## La2Ni8AlGa (P-6m2)
LDA results
computed E_gap: 0.00 eV

## K3As (tripotassium arsenide) (Fm-3m)
HSE results
computed E_gap: 1.37 eV

## LiNi3Cu3Sn (Amm2)
MS2 results
computed E_gap: 0.00 eV

## Zr4Al2CN (P-3m1)
GGA-PBE results
computed E_gap: 0.00 eV

## GeSi5N8 (I-4), +4.5% biaxial strain in the (100) plane
GGA-PBEsol results
computed E_gap: 3.10 eV

## Mg2Cd2S3Se (Cmmm), +1% biaxial strain in the (010) plane
GGA-PBEsol results
computed E_gap: 0.00 eV

## cubic cobalt zirconium hexafluoride (Fm-3m)
HSE03 results
computed E_gap: 0.00 eV

## 1T-hafnium(IV) sulfide (P-3m1), -0.8% biaxial strain in the (0001) plane
PBE+D3(BJ) results
computed E_gap: 0.81 eV
experimental value: unstrained HfS2 (P-3m1): band gap 1.9 eV